Within HSE06+D3, C2Cl16Si6 (space group P-1, triclinic) (at p = 1.5 GPa) is found to have a volume per atom of 22.9 Å^3/atom.

FeAu (space group P4/mmm) was studied in mBEEF, where its volume per atom equals 14.7 Å^3/atom.

Within PBEsol, CaFePdGe2 (space group I-4m2) (remark: not the ground state) is found to have a volume per atom of 17.3 Å^3/atom.

Within r2SCAN, intermetallic RuGa2 (space group P4/mmm, tetragonal) is found to have a volume per atom of 16.2 Å^3/atom.